DFT results

tetragonal TlAlTe2 (I-42d) was studied in r2SCAN+rVV10, where its ΔHf equals -0.47 eV atom⁻¹.